Computed values

crystal, space group, system, method, result, measured
Fe1 Li2 O3, "Fddd, No. 70", -, r2SCAN+U, density ρ 3.84 g/cm^3; signed distance to the hull of all other phases (positive above) 8 meV atom⁻¹, -
β-TiCl3, "P63/mcm, No. 193", -, r2SCAN+rVV10, density ρ 2.69 g/cm^3; signed distance to the hull of all other phases (positive above) -71 meV atom⁻¹; cohesive energy 4.19 eV/atom, TiCl3 (hexagonal): density = 2.64 g/cm³ (298 K); TiCl3 (phase not stated): cohesive energy = 3.93 eV per atom (heats of formation)
Ba2 Ge1 Se4, "P21/m, No. 11", -, r2SCAN+rVV10, density ρ 5.13 g/cm^3; signed distance to the hull of all other phases (positive above) -47 meV atom⁻¹; cohesive energy 4.36 eV/atom, -
D024 HfPt3, P63/mmc, -, r2SCAN, density ρ 19.71 g/cm^3; signed distance to the hull of all other phases (positive above) -148 meV atom⁻¹; cohesive energy 7.00 eV/atom; DOS(EF) 0.09 per eV per atom, -
Fe4 Na1 S4, "Cmmm, No. 65", -, r2SCAN+rVV10, density ρ 3.87 g/cm^3; signed distance to the hull of all other phases (positive above) 48 meV atom⁻¹; cohesive energy 4.29 eV/atom, -
anti-Ruddlesden–Popper Ca4As2O, -, -, PBE, density ρ 3.37 g/cm^3; signed distance to the hull of all other phases (positive above) -60 meV atom⁻¹; cohesive energy 4.10 eV/atom, -
Hf1 Lu2 Os5 Si2, "P4/mbm, No. 127", spin-restricted, PBE, density ρ 15.38 g/cm^3; cohesive energy 7.07 eV/atom; DOS(EF) 0.66 per eV per atom, -
Al1 Cs1 I2 Se1, "Pnma, No. 62", -, PBE, density ρ 3.61 g/cm^3; signed distance to the hull of all other phases (positive above) 17 meV atom⁻¹; cohesive energy 2.99 eV/atom, -
Mn1 O6 Si2 Sr1, "C2/c, No. 15", -, r2SCAN+U, density ρ 4.04 g/cm^3; signed distance to the hull of all other phases (positive above) -4 meV atom⁻¹, -
Be4 Mo1 Nb1, "F-43m, No. 216", -, r2SCAN, density ρ 5.66 g/cm^3; cohesive energy 4.83 eV/atom; DOS(EF) 0.57 per eV per atom, -
Ca1 Cd1 Cl1 F3, "R3m, No. 160", -, r2SCAN, density ρ 4.15 g/cm^3; signed distance to the hull of all other phases (positive above) 42 meV atom⁻¹; cohesive energy 4.23 eV/atom, -
As2 Li1 Sn2, "R-3m, No. 166", -, r2SCAN, density ρ 5.51 g/cm^3; signed distance to the hull of all other phases (positive above) -16 meV atom⁻¹; cohesive energy 3.06 eV/atom; DOS(EF) 0.32 per eV per atom, -
Al1 Cs1 F6 Hg2, "Pmmm, No. 47", -, r2SCAN, density ρ 6.67 g/cm^3; signed distance to the hull of all other phases (positive above) 39 meV atom⁻¹; cohesive energy 3.74 eV/atom, -
Co1 Ge3 Ni3 Sb1, "Pm, No. 6", -, r2SCAN, density ρ 8.43 g/cm^3; cohesive energy 4.28 eV/atom; DOS(EF) 0.41 per eV per atom, -
Ba3 Gd4 O9, "R3, No. 146", -, PBE, density ρ 6.83 g/cm^3; signed distance to the hull of all other phases (positive above) 22 meV atom⁻¹; cohesive energy 6.13 eV/atom, -
F5 P1, "P63/mmc, No. 194", -, r2SCAN+D3, density ρ 2.70 g/cm^3, -